Simulation summary

Crystal	Space group	Case	Theory	Remark	Electron affinity [eV]
MoSeTe	-	Bi_Te defect in a sheet, 1 of 12 replaced	r2SCAN+D3(BJ)	-	4.85
Cu2HgSiSeTe3	Cm	(010) surface, 4.3 Å film	r2SCAN+SOC	doubtful: the cells may differ in a second way, such as a distortion that only some of them made, so their differences needn't come from the stated change	4.42
AuBa2P	Fm-3m	(1 1 0) surface, 16.5 Å thick layer	HSE03	-	2.29
Li2BaSrBi2	P-3m1	(11-20) surface, 9.9 Å film	DFT (PBEsol)	-	2.71
Zn2TlCsSb2	P-3m1	(11-20) surface, 6.8 Å thick layer	hybrid DFT (HSE06)	-	2.84
BiCuCa	Pnma	(0 1 0) surface, 11.5 Å thick layer	DFT (PBEsol)	-	3.40
AuLa4Br5	C2/m	(0 1 0) surface, 4.1 Å thick layer	DFT (r2SCAN)	-	2.69
Hg4CdSSe4	I-4m2	(1 0 0) surface, 8.6 Å thick layer	DFT-LDA	-	4.86